Calculated properties

formula  space group  case  theory  remark  result
Y₂Si₃  No. 12  -  vdW-DF-cx  -  electronic density of states near the Fermi level (within about 0.4 eV) 0.306 states/eV per atom
CaScAsO  Pmma  neutral As-on-Sc antisite, 32-atom cell, from the pure elements  GGA-PBEsol  -  formation enthalpy 4.73 eV
(010) LiCNS surface  No. 62  5.4-Å-thick slab  PET-OMat-S (machine-learned potential)  -  surface formation energy 0.10 J/m2
Pb₇SeTe₆  No. 139  neutral Pb vacancy (site 2 of 4), 28-atom supercell  r²SCAN  -  theoretical widest DOS gap near the Fermi level E_F 0.533 eV; theoretical energy gap between occupied and unoccupied states 0.533 eV
MnWO₄  No. 2  Cr dopant on a Mn site, 1 of 6 replaced  HSE  -  electronic density of states near the Fermi level (within about 0.4 eV) 0.043 states/eV per atom; spin polarization ratio near the Fermi energy 4.43 %; net magnetic moment of the simulation cell (spin only) 1.5 μB; maximum local spin moment 4.380 μB
(112̄0) Au₂Sb surface  No. 194  4.2-Å-thick slab  r²SCAN  -  average nearest-neighbor distance 2.650 Å; z_max − z_min of the slab's atomic positions 2.844 Å; shortest interatomic contact 2.619 Å
(010) Ba₂ThCu₂S₅ surface  No. 12  6.1-Å-thick slab  HSE  -  average nearest-neighbor distance 2.493 Å; z_max − z_min of the slab's atomic positions 4.512 Å; shortest interatomic contact 2.198 Å
(100) Ta₂WMn surface  No. 51  8.9-Å-thick slab  r²SCAN  -  E_vac − E_F 4.72 eV
SrCaInN  No. 63  Ba dopant on a Ca site, 1 of 8 replaced  r²SCAN+SOC  doubtful: it includes the strain energy of another functional's geometry  substitutional energy 1.03 eV
AlB2-type HfB₂  No. 191  Ir dopant on a Hf site, 1 of 8 replaced  DFT-LDA  -  electronic density of states near the Fermi level (within about 0.4 eV) 0.203 states/eV per atom
TaW₄S₈Se₂  No. 1  P dopant on a Se site (site 2 of 2), 1 of 4 replaced  DFT-LDA  doubtful: the average over energy may be far from the value at the Fermi level itself, and can even change the other way  electronic density of states near the Fermi level (within about 0.4 eV) 0.302 states/eV per atom
MnPdNiAu  No. 119  Cu dopant on a Ni site, 1 of 8 replaced  GGA-PBEsol  -  lattice parameter along the a axis 3.846 Å; c 7.475 Å; average nearest-neighbor distance at the 12-coordinate dopant site 2.708 Å; volumetric strain based on volume per atom 0.290 %